We ran r2SCAN on a (10-10) slab of Fe2Co2PtNi in P-3m1 (14.0-Å-thick slab) and found that its average nearest-neighbor distance is 2.406 Å, its distance between the top and bottom atomic planes of the slab is 12.76 Å and its shortest interatomic distance is 2.285 Å.